[r2SCAN+rVV10] zero-bias MIM junction of FE Hf₀.₅Zr₀.₅O₂(001) (Pca2_1) with W(110) on both sides, 8 cation planes thick, ordered alloy, bcc W strained to fit the film, abrupt single-domain model, polarization counted from cubic fluorite, with V in place of all the outermost cations and 1/2 O added for each outermost cation at its top interface, polarized toward the top interface, at the interface that the polarization points toward (remark: not checked against measurements; the film reconstructed here): areal density of contacts from the film's O to the electrode's W = 21.5 per nm², shortest length of contacts from the film's O to the electrode's W = 2.01 Å, mean length of contacts from the film's O to the electrode's W = 2.09 Å, areal density of contacts from the film's V to the electrode's W = 27.8 per nm², shortest length of contacts from the film's V to the electrode's W = 2.58 Å, mean length of contacts from the film's V to the electrode's W = 3.07 Å